Computed values

[optB88-vdW on rev-vdW-DF2 geometries] bare Ni(111), ordered monolayer of the alkyne C14H26 (R-C≡CH → RCC* + ½ H2, R = dodecyl) (remark: this kind of calculation missed its lab check): packing density with the lowest energy per molecule (out of 3.85, 4.81 and 5.5) = 3.85 molecules/nm²
[BEEF-vdW on rev-vdW-DF2 geometries] adsorbate-free Ta(110) surface, ordered monolayer of the amine C8H19N (R-NH2 → RNH2*, R = octyl) (remark: this kind of calculation missed its lab check): packing density with the lowest energy per molecule (out of 3.72, 4.35 and 5.21) = 4.35 molecules/nm²
[optB88-vdW on rev-vdW-DF2 geometries] clean NiAl(110), ordered monolayer of the phosphonic acid C11H26NO3P (R-PO(OH)2 → RPO3H* + ½ H2, R = 11-aminoundecyl) (remark: this kind of calculation missed its lab check): packing density with the lowest energy per molecule (out of 3.46 and 4.33) = 4.33 molecules/nm²